SnPbGe2 in R3m; revPBE+SOC; volume per atom 32.7 Å³ per atom
Ge8S2Se5Te in Pm, under uniaxial strain of +1% in the [100] direction; rev-vdW-DF2; calculated smallest direct gap 0.704 eV
NbWO4 in P21/c, under 4 GPa; GGA-PBEsol; density of states within about 0.4 eV of the Fermi energy 0.910 states/eV per atom
antiperovskite Mn3PdN in Pm-3m; GGA-PBEsol (remark: not the ground state); density of states within about 0.2 eV of the Fermi energy 0.845 states/eV per atom; spin polarization near EF 4.67 %; c12 98.20 GPa; c44 53.92 GPa; max. atomic spin moment ms 2.788 μ_B
CdZnSi4O10 in Amm2; MACE-MPA-0 (machine-learned potential); G_VRH 69.86 GPa; aggregate Young's modulus Y (VRH) 184.0 GPa; Poisson's ratio (Voigt–Reuss–Hill average) 0.317; polycrystalline longitudinal sound velocity 7.628 km s⁻¹; vt (polycrystal) 3.947 km s⁻¹; elastic Debye temperature θD 602.3 K
ZrSSe, sheet, -0.8% biaxial strain in its plane; GFN1-xTB (tight binding); reciprocal of the direction-averaged inverse hole effective mass 0.464 m_0; energy relative to the unstrained structure 1.110 meV/atom; average in-plane stress (tensile positive) -0.532 N/m
Si2GeO6 in C2, under uniaxial strain of -0.75% in the [100] direction; GLLB-SC (remark: doubtful); reciprocal of the direction-averaged inverse hole effective mass 4.251 m_0
PbSi2Ge3 in I-4m2; SevenNet-l3i5 (machine-learned potential); bulk modulus B0 67 GPa
Ir2Co3Al5 in P-6m2; GGA-PBE; density 8.235 g/cc; average nearest-neighbor distance ⟨dNN⟩ 2.583 Å; length of lattice vector a 2.731 Å; lattice parameter c 21.73 Å; average nearest-neighbor distance at the 12-coordinate Ir site 2.667 Å
anti-NiAs-type NbN; WC; density of states within about 0.2 eV of the Fermi energy 0.206 states/eV per atom; mean carrier speed at the Fermi energy 4.543 10⁵ m/s
Li2PbTeO6 in R3; SevenNet-l3i5 (machine-learned potential) (remark: without LO-TO splitting); ω_max(Γ) 646 cm-1
ZrTi3Si4 in P21/m; SevenNet-l3i5 (machine-learned potential); ΔEf -0.80 eV atom⁻¹